Computed values

r2SCAN meta-GGA run on amorphous Ga-Zn oxide (Ga:Zn = 5:1), O atom (bonded to 2 Ga and 1 Zn; 3.49 Å from the defect) at interstitial H (charge -1; as a hydroxyl; nearest metals Ga at 2.3 Å, Ga at 2.6 Å, Ga at 2.7 Å, Zn at 3.0 Å and Ga at 3.2 Å) (remark: such values missed their lab check; a learned potential made the glass; metals trap two of the electrons; includes a lasting rearrangement of the glass) finished: oxygen-17 quadrupolar coupling C_Q = 4.70 MHz, quadrupole asymmetry parameter η = 0.70
r2SCAN meta-GGA run on amorphous In-Ga-Zn oxide (In:Ga:Zn = 3:2:1), O atom (bonded to 3 In and 1 Ga; 2.66 Å from the defect) at an O vacancy with one H 2.3 Å away (charge -1; as H on metal; the missing O was bonded to 2 In and 2 Ga; the metals nearest to the vacant site are In at 1.8 Å, Ga at 2.2 Å, In at 2.4 Å, Ga at 2.4 Å and In at 2.8 Å) (remark: such values missed their lab check; a learned potential made the glass; metals trap two of the electrons, and in HSE06 such forms are almost never as stable as charge +1) finished: oxygen-17 quadrupolar coupling C_Q = -1.49 MHz, quadrupole asymmetry parameter η = 0.80
LAK on r2SCAN geometries run on amorphous In-Zn-O with In:Zn = 5:1, O atom (bonded to 4 In; 3.43 Å from the defect) at an O vacancy with one H 3.4 Å away (charge -1; as H on metal; the missing O was bonded to 3 In and 1 Zn; the metals nearest to the vacant site are In at 1.7 Å, In at 2.0 Å, In at 2.4 Å, In at 2.5 Å and Zn at 3.7 Å) (remark: such values missed their lab check; a learned potential made the glass; the structure isn't a minimum in HSE06; it may ionize in a larger cell; metals trap two of the electrons, and in HSE06 such forms are almost never as stable as charge +1) finished: oxygen-17 quadrupolar coupling C_Q = 0.88 MHz
r2SCAN meta-GGA run on amorphous multicomponent oxide with In, Ga and Zn cations in a mole ratio of 1:4:1, O atom (bonded to 2 Ga and 1 Zn; 3.19 Å from the defect) at an O vacancy holding one H (charge -1; as H on metal; the missing O was bonded to 3 Ga and 1 Zn; nearest metals Ga at 1.5 Å, Ga at 1.8 Å, Zn at 2.2 Å, Ga at 2.4 Å and Zn at 3.4 Å) (remark: such values missed their lab check; a learned potential made the glass; it may ionize in a larger cell; metals trap two of the electrons, and in HSE06 such forms are almost never as stable as charge +1) finished: oxygen-17 quadrupolar coupling C_Q = 4.07 MHz, quadrupole asymmetry parameter η = 0.56
r2SCAN with semicore states run on amorphous In-Ga-O with In:Ga = 1:5, O atom (bonded to 3 Ga at 1.83 to 1.95 Å) (the 2nd highest in coupling of 3 such), pristine structure from quench run 7 (remark: such values missed their lab check; a learned potential made the glass) finished: oxygen-17 quadrupolar coupling C_Q = 5.64 MHz
LAK on r2SCAN geometries run on amorphous In-Ga-O with In:Ga = 2:1, O atom (bonded to 3 In and 1 Ga at 2.03 to 2.28 Å), pristine structure from quench run 3 (remark: such values missed their lab check; a learned potential made the glass) finished: oxygen-17 quadrupolar coupling C_Q = -1.85 MHz
LAK on r2SCAN geometries run on amorphous In-Ga oxide (In:Ga = 1:2), O atom (bonded to 3 Ga; 3.84 Å from the defect) at interstitial H (charge -1; as H on metal; nearest metals Ga at 1.6 Å, In at 1.9 Å, Ga at 2.9 Å, Ga at 3.3 Å and In at 3.6 Å) (remark: such values missed their lab check; a learned potential made the glass; usually not the lowest form at this charge) finished: oxygen-17 quadrupolar coupling C_Q = 4.94 MHz